With PBEsol on HSE06 geometries, we obtain for B on Si's site next to Mg on Si's site in 4H-SiC [P63mc] (4H polytype, charge -2, spin 1/2, on the quasi-cubic site of Si and the quasi-cubic site of Si, about C1 symmetry, nucleus: Mg with 4 C at 2.07 to 2.20 Å, part of the defect, 2.2 Å from the atom with the most spin) an e²qQ/h for ²⁵Mg of 11.9 MHz and a net spin within the atom's Voronoi cell of 0.056 electrons.
Calculations on the carbon-magnesium pair (C_O–Mg_Hf) in monoclinic HfO2 [#14] (charge +1, spin 1/2, on the O site with 3 Hf at a mean 2.08 Å, about C1 symmetry, nucleus: Mg with 6 O at 1.97 to 2.46 Å and 1 C at 2.16 Å, part of the defect, 2.16 Å from the atom with the most spin) with PBEsol on HSE06 geometries yield an e²qQ/h for ²⁵Mg of 10.2 MHz and a net spin within the atom's Voronoi cell of 0.048 electrons.
With r2SCAN on HSE06 geometries, we obtain for a lead atom occupying a magnesium lattice site in rock-salt MgO (charge +1, spin 1/2, about Oh symmetry, nucleus: Mg with 6 O at 2.03 to 2.11 Å, 4.27 Å from the atom with the most spin, mean of 6 alike) an e²qQ/h for ²⁵Mg of -3.78 MHz and a net spin within the atom's Voronoi cell of 0.007 electrons.